According to DFT-r2SCAN, BaCa2ZnO4 (Cmmm) (remark: doubtful: the cell and its end members may not have kept one structure) has a ΔE_mix vs. Cmmm Ca3ZnO4 and Cmmm Ba3ZnO4 of 50.19 meV per atom.